First-principles data

r2SCAN run on Co4CuAgAl2 (space group #65), +1.5% equibiaxial strain in (001) finished: strain normal to the (001) plane = -1.233 %
r2SCAN run on ScInBiO2 (space group #107), +1.2% equibiaxial strain in (001) finished: strain normal to the (001) plane = -0.719 %